Calculated properties

- Al monomer at an A step (square microfacet) on Pt(111): r²SCAN+rVV10 (remark: the slab's magnetism may be an artefact) E(step foot) − E(terrace) -1.213 eV
- isolated slab with 6 metal-atom layers built from bulk P42/nmc ZrO2 in the (110) orientation, indexed on a 3.6 × 3.6 × 5.2 Å cell, with 2 NH3 taken up on each face per 26 Å² cell: one-shot HSE06 on r²SCAN+rVV10 orbitals and geometries (remark: not checked against measurements; it may have no barrier to the lower form; sensitive to the arrangement of H; only metastable; the k-mesh can miss a band edge) electron affinity from the bulk CBM, averaged over both surfaces 0.41 eV
- rhombohedral LaAlO3 (space group R-3c), interstitial H, charge -1: r²SCAN La Bader charge (mean of 2 atoms, 1.9 Å from defect centre) 2.03 e, O Bader charge (mean of 4 atoms, 2.1 Å from defect centre) -1.53 e, Al Bader charge (mean of 4 atoms, 2.7 Å from defect centre) 2.52 e, O Bader charge (mean of 2 atoms, 3.2 Å from defect centre) -1.56 e, O Bader charge (mean of 3 atoms, 3.3 Å from defect centre) -1.56 e, La Bader charge (mean of 4 atoms, 4.2 Å from defect centre) 2.14 e
- gas-phase ligand exchange Ti(N(CH3)2)3Cp + AlH3 → TiH(N(CH3)2)2Cp + AlH2(N(CH3)2): transition-state theory with Eckart tunneling on ωB97M-V//ωB97X-D3(BJ) (remark: not checked against measurements; in ωB97M-V at 300 °C it's limited by collisions, so only an upper bound; part of the path wasn't followed, so the barrier may be higher; overstated, as the saddle lies below the reactants) log10 of the high-pressure-limit rate constant (cm³ molecule⁻¹ s⁻¹) at 100 °C -9.4, log10 of the high-pressure-limit rate constant (cm³ molecule⁻¹ s⁻¹) at 200 °C -9.3, log10 of the high-pressure-limit rate constant (cm³ molecule⁻¹ s⁻¹) at 300 °C -9.3, log10 of the high-pressure-limit rate constant (cm³ molecule⁻¹ s⁻¹) at 400 °C -9.3
- Pd2Si (space group P-62m), Si on Pd's site paired with one Pd vacancy: RPBE (remark: the same calculation in r2SCAN missed its lab check on diffusion in compounds; its lowest form is 2 × Pd vacancy plus Si interstitial; a lower path may exist; may not be converged with the cell's size; the crystal distorts easily, so it may depend on the cell) Q⊥c (formation plus migration), stoichiometric crystal at 300 °C 3.05 eV
- SiClF3 on Si-terminated RhSi(011) in the MnP structure, indexed with b < a < c: rev-vdW-DF2 ΔZPE of adsorption 0.02 eV, Bader charge on the adsorbate (net) -0.06 e, ΔΦ_ads at an area of 1.58 nm² per adsorbate 0.01 eV, highest adsorbate normal-mode frequency (harmonic approximation) 959 1/cm
- polar o-phase (Pca21) HfO2 (111) film with 8 layers of metal ions and vacuum on both sides, polar axis c, with 1 × (OH⁻ added on the positive face and H⁺ added on the negative face) per 45 Å² cell: one-shot HSE06 on r²SCAN+rVV10 orbitals and geometries (remark: not checked against measurements) surface energy per unit area (mean of both faces, relative to the crystal and free H2O at 0 K) 0.97 J m-2, energy with respect to the bulk monoclinic (P21/c) phase and isolated H2O at 0 K 241.7 meV per cation, bulk energy of the parent phase with respect to monoclinic P21/c bulk 71.9 meV per cation, H2O adsorption energy per pair of charges placed on the faces, relative to the clean slab (negative if exothermic) -2.714 eV
- amorphous Si2N2O with surface coverages of 1.7 nm⁻² for NH2, 3.4 nm⁻² for OH and 3.4 nm⁻² for NH, tetrakis(ethylmethylamido)hafnium adsorbed, 1.18 nm² cell, gas at 10 Pa: transition-state theory on optB88-vdW//r²SCAN+rVV10 (remark: not checked against measurements; crowded by its periodic images; one patch of a glass that a learned potential made; the slab has a lower form) log10 θeq of the intact molecule at 250 °C, neglecting reactions -4.1